First-principles data

MACE-MPA-0 (machine-learned potential) predicts that In6 O12 W1 (space group R-3) ((10-10) biaxial strain, ε∥ = +2.4%, ε⊥ = 0) has an elastic strain energy of 15.24 meV atom⁻¹ and an average of the two in-plane principal stresses (tension taken as positive) of 7.406 GPa. r²SCAN predicts that Ba2Pd6GaAs (space group R-3m) (-1.5% uniaxial strain along [0001]) has an elastic strain energy of 1.037 meV atom⁻¹ and a longitudinal stress in uniaxial tension (+) or compression (−) of -0.979 GPa. GGA-PBEsol gives vacancy-ordered double perovskite Cs2TeBr6 (uniaxial [001] strain of -0.75%) an elastic strain energy of 0.097 meV atom⁻¹ and a longitudinal stress in uniaxial tension (+) or compression (−) of -0.095 GPa. GGA-PBEsol gives O1 S2 Sc6 Se6 (space group Imm2) (-1.2% biaxial strain parallel to (001)) an elastic strain energy of 0.660 meV atom⁻¹ and an average of the two in-plane principal stresses (tension taken as positive) of -0.303 GPa.